First-principles data

A neutral Al vacancy (VAl) (next to 4 Cu and 4 Ni) in Ni3CuAl4 (Pmmm) (32-atom cell, from the pure elements) was studied in r2SCAN+rVV10, where its ΔEf equals 1.97 eV.
Within HSE06, the (100) face of Ir4CuGa3 (I4/mmm) (10.6 Å film) is found to have a density of states N(E) averaged over approximately EF ± 0.2 eV of 0.328 states/eV per atom.